When MgPdCu intermetallic [Cm, No. 8] is calculated with r2SCAN, the Bader volume averaged over Mg sites is 5.4 Å3, the Bader volume averaged over Pd sites is 22.4 Å3 and the Bader volume averaged over Cu sites is 15.3 Å3.

We ran r2SCAN on Nb₈Pd intermetallic [I4/mmm, No. 139] and found that its unscreened Drude plasma frequency ħω_p is 5.09 eV, its lowest bare plasma energy over all polarisations is 4.71 eV, its position of the lowest plasmon resonance is 11.05 eV, its plasmonic quality factor −ε_1/ε_2 at 633 nm is 0.39, its solar energy absorption of an opaque layer is 30 % and its T_vis of a 10 nm film is 18 %.

When actinium nickel rhenium oxide (AcNiReO₆) [P312, No. 149] is calculated with r2SCAN+U, the conduction-band effective mass parallel to the ab plane is 1.0 m₀ and the m_e*[001] is 1.3 m₀.

When In₂AlAsSe₃ [Cm, No. 8] is calculated with HSE06, the computed lowest direct bandgap is 1.37 eV and the computed electronic band gap E_g with SOC included is 1.36 eV.

When TaNiSi [Pnma] is calculated with r2SCAN, the Bader volume averaged over Ta sites is 13.8 Å3, the Bader volume averaged over Ni sites is 12.3 Å3 and the Bader volume averaged over Si sites is 13.7 Å3.

When manganese rhodium arsenide (MnRhAs₆) [C2/m, No. 12] is calculated with r2SCAN, the partial DOS of Mn 3d states at E_F per eV and Mn atom is 0.90, the partial DOS of Rh 4d states at E_F per eV and Rh atom is 0.22, the partial DOS of As 4s states at E_F per eV and As atom is 0.035 and the partial DOS of As 4p states at E_F per eV and As atom is 0.16.

When RbPtH₂Cl₈ [P1̄, No. 2] is calculated with r2SCAN+rVV10, the computed lowest direct bandgap is 0.46 eV and the computed electronic band gap E_g with SOC included is 0.36 eV.

When lithium barium cerium chloride (LiBaCeCl₆) [P3̄1c, No. 163] is calculated with r2SCAN+U, the density-of-states mass of conduction electrons is 31 m₀, the effective conduction band density of states (300 K) is 4.3e+21 cm^-3, the energy distance to the next-lowest conduction band with the same spin orientation is 0.00 eV, the energy of the opposite-spin conduction band minimum above the CBM is 0.84 eV, the m_dh* is 27 m₀ and the effective density of states at the valence band edge at 300 K is 3.5e+21 cm^-3.

When strontium lead neptunium oxide (SrPb₂NpO₆) [R3, No. 146] is calculated with r2SCAN shifted to the HSE06 gap, the ordinary refractive index at 589 nm is 2.31 and the real part of the refractive index for E ∥ c at 589 nm is 2.26.

When Rb₂PdIBr₃ [Amm2, No. 38] is calculated with HSE06, the computed VBM–CBM gap is 2.2 eV.

When strontium bismuth oxide (SrBiO₃) [P2₁/c, No. 14] is calculated with r2SCAN, the second-order elastic constant C44 is 58.6 GPa, the second-order elastic constant C55 is 47.0 GPa, the second-order elastic constant C66 is 64.0 GPa, the second-order elastic constant C15 is 0.4 GPa, the second-order elastic constant C25 is 7.8 GPa and the second-order elastic constant C35 is -9.8 GPa.

When W₆B₄C [Pbam, No. 55] is calculated with r2SCAN, the DOS at E_F with SOC is 0.28 per eV per atom and the E_coh (SOC) is 7.31 eV/atom.

We ran r2SCAN on gold aluminum germanide (Au₆Al₂Ge) [C2/m, No. 12] and found that its absolute value of eQV_zz/h at the germanium nucleus is 33.3 MHz and its highest-frequency Ge NQR line is 5.53 MHz.

We ran r2SCAN+rVV10 on Ba2MgHfS5 [Cmc21] and found that its conduction-band effective mass is 0.55 m₀.

We ran r2SCAN+U on barium yttrium copper fluoride (Ba₂YCu₂F₁₁) [P3₂, No. 145] and found that its energy above the convex hull is 50 meV/atom and its theoretical density is 5.10 g cm⁻³.

We ran r2SCAN on Hf₄NbRh₃ intermetallic [Pmmm, No. 47] and found that its EFG V_zz (Nb) is -8.44 ×10²¹ V/m², its asymmetry parameter of the electric field gradient at Nb is 0.29, its absolute value of eQV_zz/h at the niobium nucleus is 65.3 MHz and its highest-frequency Nb NQR line is 10.8 MHz.